{"compound": "N adsorbed on clean Nb(110), coverage 13.0 nm⁻²", "system": "reaction NH3(g) → N(surface) + 3/2 H2(g), 0.92 nm² cell", "method": "r²SCAN+rVV10", "remark": "this method missed its lab check; a rebuilt layer, which a real surface needn't reach", "avg. reaction energy, zero to current coverage [eV]": -1.88}
{"compound": "α-quartz SiO2(10-10) with 7.6 vicinal silanols per nm², after replacing 0.8 OH per nm² by F", "system": "1.31 nm² cell", "method": "HSE06//r²SCAN+rVV10", "energy of the highest occupied electronic state in the slab's upper half, with the vacuum level at zero [eV]": -9.34, "CBM of the slab's upper half vs. vacuum [eV]": -1.48}
{"compound": "gas-phase dissociative ionization e⁻ + TiH(vinyl)3 → TiH(vinyl)2 + C2H3⁺ + 2 e⁻", "method": "CCSD(T)//ωB97X-D3(BJ)", "remark": "not checked against measurements; some of this molecule's thresholds have a large triples correction", "thermochemical threshold at 0 K [eV]": 11.60}
{"compound": "amorphous In-Ga-Zn oxide (In:Ga:Zn = 2:3:1)", "system": "In atom (with a share of the trapped electrons; neighbours O at 2.07, 2.12 and 2.17 Å; nearest metal In at 2.77 Å; 1.47 Å from the defect) at an O vacancy with one H 2.6 Å away (charge -1; as H on metal; the missing O was bonded to 3 In; the metals nearest to the vacant site are In at 1.5 Å, In at 2.0 Å, In at 2.3 Å, Ga at 3.1 Å and Zn at 3.2 Å)", "method": "HSE06 ΔSCF on r²SCAN geometries", "remark": "not checked against measurements; a learned potential made the glass; metals trap two of the electrons, and in HSE06 such forms are almost never as stable as charge +1; without the cell's charged background, about 0.2 eV higher per unit of positive charge", "In 3d core-level binding energy shift relative to the In average in the defect-free film [eV]": -0.67}
{"compound": "(110) surface of molybdenum, initially bare, with 7.2 chlorine atoms added per square nanometer", "system": "recoil ejection of Cl from the surface, kick along the outward normal to the Cl atom, which has 3 Cl-Mo bonds to the surface and is outermost, 0.84 nm² cell at 0 K", "method": "r²SCAN molecular dynamics", "remark": "not checked against measurements", "outward kinetic energy of the emitted chlorine atom far from the surface, estimated for a recoil of 6.127 eV [eV]": 1.83}
{"compound": "vapor-phase oxidative addition (OA) step IrCl₃ + HI → IrHCl₃I", "method": "r²SCAN-D4//ωB97X-D3(BJ)", "remark": "the same calculation in ωB97M-V missed its lab check on transition metals' reaction enthalpies; strong spin-orbit coupling is left out", "298 K reaction enthalpy [kJ/mol]": -78.0}
{"compound": "otherwise H-covered Si(111)", "system": "band of the antisymmetric Si-H stretch of SiH3 bonded to Si (one mode per cell) at the reacting site after the step Si2H6(g) → Si2H5* + H* (at two neighbouring top atoms (bare Si and bare Si)), 1.2 nm² cell", "method": "PBEsol", "remark": "the product may have lower forms", "average length of the stretching bonds [angstrom]": 1.498}
{"compound": "gaseous Cu(acac)2", "system": "name: bis(acetylacetonato)copper", "method": "binary-encounter-Bethe (BEB) theory on G0W0 levels//ωB97X-D3(BJ)", "remark": "not checked against measurements", "total electron-impact ionization cross section at the peak [Å²]": 34.5, "position of the maximum in the electron ionisation cross-section [eV]": 85}
{"compound": "(Ga, Cl) co-doped rutile TiO₂ with 1 Ga replacing Ti and 1 Cl replacing O in 16 formula units", "system": "lowest arrangement found, stress-free, space group Cm, the ideal rutile cell's axes a ≤ b", "method": "PBEsol on r²SCAN+rVV10 geometries", "remark": "not checked against measurements; the rutile cell can't hold a distortion that may lower it", "average BEC of Ti along a [e]": 5.71, "average Ti Born charge Z* parallel to b [e]": 5.71, "avg. Ti Born effective charge (BEC, cc component) [e]": 7.22, "average BEC of Ga along a [e]": 4.02, "average Ga Born charge Z* parallel to b [e]": 4.02, "avg. Ga Born effective charge (BEC, cc component) [e]": 4.13}
{"compound": "HfZrO₄ (hafnium zirconate)", "space_group": "Pc, no. 7", "system": "complex formed by an O-site vacancy and a Ga atom occupying a Hf lattice site, on the O site with 2 Hf + 1 Zr neighbours at a mean 2.11 Å, net spin 0 μB at charge +1 and 1 μB at charge 0, in a metastable form at charge +1", "method": "HISS", "remark": "one charge is never the lowest (negative U); the host also self-traps holes; such values missed their lab check", "emission bandwidth at 0 K for hole capture by a center of charge 0 [eV]": 0.58}
{"compound": "SiC (carborundum)", "space_group": "P6₃mc, no. 186", "system": "F on C's site at the threading edge (a-type) dislocation, 4H polytype, Burgers vector 1/3⟨11-20⟩, line along [0001], glide plane (1-100), lowest core structure found, one defect per 10.1 Å of line", "method": "HSE06 on r²SCAN geometries", "remark": "the same calculation in r2SCAN missed its lab check in Si; may not be converged with the cell's size; a better reconstructed core would probably bind less", "defect–dislocation binding energy at midgap EF, q = 0 at the core and q = +1 in the bulk, positive for attraction [eV]": 5.34, "binding energy to the dislocation in charge state +1 (positive = attractive) [eV]": 5.00, "binding energy to the dislocation in charge state 0 (positive = attractive) [eV]": 6.67}
{"compound": "baddeleyite (zirconium(IV) oxide)", "system": "complex formed by a N atom occupying an O lattice site and a Mg atom occupying a Zr lattice site, charge 0, spin 1/2, on the O site with 3 Zr at a mean 2.09 Å, about C1 symmetry, nucleus: O with 1 N at 1.37 Å, 1 Mg at 2.16 Å and 1 Zr at 2.22 Å, 1.37 Å from the atom with the most spin", "method": "HSE06", "site-projected net spin of p character (PAW sphere) [electrons]": 0.145}
{"compound": "Al(CH₃)Cl₂ adsorbate on Al/Cu-terminated η2-CuAl(001) slab (axes b < c < a)", "method": "RPBE//rev-vdW-DF2", "remark": "the same calculation in rev-vdW-DF2 missed its lab check", "Ead (negative = bound) [eV]": -1.25, "formation energy referenced to solid Al and gas-phase CH₄, HCl and H₂ [eV]": -2.68}
{"compound": "gaseous AlH(PH3)", "system": "name: hydrido(phosphine)aluminium", "method": "G0W0@ωB97X-D3(BJ)//ωB97X-D3(BJ)", "vertical ionization energy from occupied level 1 (counted from the HOMO, degenerate levels as one) [eV]": 7.5}
{"compound": "NbB₂ (niobium diboride)", "space_group": "P6/mmm, no. 191", "system": "Rh interstitial", "method": "optB86b-vdW on r²SCAN geometries", "remark": "not checked against measurements; it pushes an atom of B off its site", "solution energy of Rh relative to bulk Rh [eV]": 5.93}
{"compound": "parallel bilayer of Bi2Te3 in AbCaB AbCaB stacking", "system": "sites lettered from the bottom, anions in capitals", "method": "LDA", "remark": "not checked against measurements", "valence band maximum with respect to the top-surface vacuum level [eV]": -5.196, "CBM energy referenced to the top-surface vacuum level [eV]": -4.600}
{"compound": "SiH₄ adsorbed on the Si-terminated NbSi₂(101̄2) surface pre-covered by 9.1 Cl nm⁻²", "system": "1.53 nm² cell", "method": "RPBE//rev-vdW-DF2", "remark": "the same calculation in rev-vdW-DF2 missed its lab check on clean surfaces; the surface itself rearranges; an adsorbed state may be short-lived; the layer has a lower arrangement that the search missed; the search may have missed a lower arrangement of the layer; may include a further rebuilding of the surface; it binds differently on the clean surface", "change in E_ads with respect to the pristine surface (positive = less strongly bound) [eV]": 0.38}
{"compound": "HBr/anatase-TiO₂(001) (coverage 1.6 nm⁻², clean starting surface)", "system": "1.28 nm² cell", "method": "r²SCAN+rVV10", "remark": "a rebuilt layer, which a real surface needn't reach; from a provisional projection; the starting surface has a lower form", "ICOHP(H-O), mean for added H bonded to 1 O [eV]": -9.24, "mean BO(H–O) by ICOBI, added H bonded to 1 O": 0.74}
{"compound": "β-gallium sesquioxide", "system": "complex formed by a Sn atom occupying a Ga lattice site and a Ca atom occupying a Ga lattice site, charge +1, spin 1/2, on the Ga site with 6 O at a mean 2.00 Å and the Ga site with 6 O at a mean 2.00 Å, about C1 symmetry", "method": "r²SCAN on HSE06 geometries", "sum of Ca atomic spin populations [electrons]": 0.00, "sum of Ga atomic spin populations [electrons]": -0.02, "sum of O atomic spin populations [electrons]": 1.02, "sum of Sn atomic spin populations [electrons]": 0.00}
{"compound": "A-lanthanum sesquioxide", "system": "Ti atom occupying a La lattice site, net spin 1 μB at charge 0 and 0 μB at charge -1, in a metastable form at charge -1", "method": "DD-r²SCAN", "remark": "a lower electronic state was found", "mass-weighted atomic displacement between the relaxed 0 and -1 charge states [amu^½ Å]": 2.86, "largest shift in atomic position between the relaxed 0 and -1 charge states [angstrom]": 0.15}
{"compound": "gas-phase protolysis Ti(N(CH3)2)3Cp + CH3OH → Ti(N(CH3)2)2(CH3O)Cp + HN(CH3)2", "method": "ωB97X-D3(BJ)", "d(Ti–O) of the new bond in the first product [angstrom]": 1.82, "MBO of the newly formed Ti–O bond in product 1": 0.97, "Hirshfeld charge of Ti in the first product [e]": 0.45, "length of the new hydrogen–nitrogen bond in the second reaction product [angstrom]": 1.01, "Mayer bond order of the new H-N bond in the second product": 0.98}
{"compound": "S at the Σ7 (0001) twist boundary in hexagonal close-packed Ru", "system": "one solute atom per 1.33 nm²", "method": "PBEsol", "remark": "only its sign in r2SCAN was checked against measurements", "Rice-Wang strengthening energy per solute atom (positive = strengthening, negative = embrittling), solute in its most stable site on either fracture surface [eV]": -3.12}
{"compound": "SiGe (F-43m) with N on 0.926% of the Ge sites (2.2×10²⁰ cm⁻³)", "system": "ordered alloy, periodic array of neutral dopants, at the undoped r2SCAN lattice, site symmetry 3m, no spin-orbit coupling", "method": "TASK on r²SCAN geometries", "remark": "not checked against measurements", "calculated ⟨E⟩ − Ev of the minority-spin impurity band in the bandgap [eV]": 1.01, "calculated lowest energy of the in-gap impurity band in the minority-spin channel with respect to the valence band edge [eV]": 0.86, "calculated top of the spin-down (minority) in-gap impurity band, referenced to the valence band top [eV]": 1.04, "occupancy of the minority-spin in-gap impurity band [%]": 0.0, "proportion of the impurity-induced minority-spin gap states residing on nitrogen [%]": 9, "weight of the minority-spin in-gap impurity band on the neighbors of N [%]": 30}
{"compound": "biaxially strained GaN(101̄0) (+1.5% in plane, otherwise clean)", "system": "reaction H* + H* → H2(g) (recombinative desorption) at two bonded surface atoms (Ga-H and N-H), 1.35 nm² cell", "method": "transition-state theory on RPBE//r²SCAN+rVV10", "remark": "r2SCAN+rVV10 missed its lab check on barriers", "lg(k/s⁻¹) at 700 °C": 1.8, "lg(k/s⁻¹) at 900 °C": 3.8, "lg(k/s⁻¹) at 1100 °C": 5.2}
{"compound": "clean (11̄02) face of Al₂O₃ in the alpha phase", "system": "O atom (bonded to H and C, and to Al of the surface; donating 2 H bonds to O) of intact adsorbed acetylacetone (enol), coverage 0.82 per nm²", "method": "r²SCAN+rVV10", "remark": "at best metastable, as a reacted form is lower", "interatomic distance between bonded O and H atoms [angstrom]": 1.00, "interatomic distance between bonded O and C atoms [angstrom]": 1.36, "O–Al(surf) bond length [angstrom]": 2.08, "d_min(H···O) as H-bond donor [angstrom]": 1.68, "height above the topmost non-hydrogen atom of the adsorbate-free surface [angstrom]": 1.6}
{"compound": "CH₃CH₂I on Ir(111) with 1.9 preadsorbed MeCp ligands per nm²", "system": "1.61 nm² cell", "method": "rev-vdW-DF2", "shortest interfacial I–Ir bond, adsorbate I to surface Ir [angstrom]": 2.67, "intra-adsorbate C–H bond length [angstrom]": 1.10, "internal C-C bond length of the adsorbate [angstrom]": 1.51, "intra-adsorbate C–I bond length [angstrom]": 2.22}
{"compound": "the reaction Al(CH3CH(CH2)CH3)(MeCp)* → Al(CH3CH(CH2)CH3)* + (MeCp)* on Al-terminated D023-ZrAl3(110)", "method": "harmonic transition-state theory on RPBE//rev-vdW-DF2", "remark": "no saddle, as the path falls straight to the products", "lg(k_rev/s⁻¹) at 300 °C, site-normalised, unit coverages": 8.6}
{"compound": "gas-phase proton-transfer reaction VOCl₃ + N₂H₄ → VO(NH₂NH)Cl₂ + HCl", "method": "PW6B95-D3(BJ)//ωB97X-D3(BJ)", "remark": "the same calculation in ωB97M-V missed its lab check on transition metals' reaction enthalpies", "298 K reaction enthalpy [kJ/mol]": -16.2}
{"compound": "Ni(111) (clean surface)", "system": "ordered monolayer of the carboxylic acid C13H26O2 (R-COOH → RCOO* + ½ H2, R = dodecyl), 3.85 molecules per nm², 1 per cell", "method": "rev-vdW-DF2", "remark": "not checked against measurements; uncertain by about 0.2 μB", "ΔM_spin of the FM slab upon adsorption [μB per molecule]": 0.1}
{"compound": "vacancy of O at the head-to-tail 90° domain wall on (011) in polar orthorhombic (Pca21) HfO2", "system": "a twin that exchanges b and c, by the operation (a,c,b), charge 0, defect at (0.25, 0.75, 0.25) of the non-polar parent's cell, O site 3-fold in one domain and 4-fold in the other, one defect per 74 Å² of wall", "method": "r²SCAN+rVV10", "remark": "not checked against measurements", "magnitude of the defect energy difference between the two domains [eV]": 0.275}
{"compound": "amorphous ternary oxide containing gallium and zinc in a mole ratio of 5 to 1", "system": "O atom (bonded to 3 Ga; 3.36 Å from the defect) at an O vacancy with one H 2.9 Å away (charge -1; as H on metal; the missing O was bonded to 3 Ga; the metals nearest to the vacant site are Ga at 1.6 Å, Ga at 1.6 Å, Ga at 2.1 Å, Ga at 3.4 Å and Ga at 3.4 Å)", "method": "r2SCAN", "remark": "such values missed their lab check; a learned potential made the glass; metals trap two of the electrons", "nuclear quadrupole coupling constant C_Q of ¹⁷O [MHz]": 4.90, "quadrupolar asymmetry": 0.12}
{"compound": "a-InGaZnO₄ surface at a coverage of 6.9 OH/nm²", "system": "band of the Ga-O stretch of O bonded to Ga and Si (mixed with the Si-O stretch of O bonded to Ga and Si; 2 modes per cell) at the reacting site after the step O-H* + O-SiH3* → (O)2SiH2* + H2 (earlier: SiH3(NiPr2) binds at O-H and loses NiPr2 as HNiPr2), 1.2 nm² cell", "method": "PBEsol", "remark": "not checked against measurements; one small patch, and a learned potential made the glass; the product may have lower forms; rough, from few k-points", "integrated IR absorption intensity per cell, summed over both in-plane polarisations [km/mol]": 71}